{"formula": "O3c vacancy with Ti and Sr neighbors in HfO2 under Δμ(O) = −2 eV", "xc": "VASP (PBEsol, Makov-Payne)", "remark": "Fermi level 2 eV below the conduction edge", "formation energy [eV]": 1.92}